DFT results

At the DFT (r2SCAN) level, a substitutional indium atom in cubic diamond (carbon) (in the q = -1 charge state) shows an In off-site displacement Δr of 0.00 Å.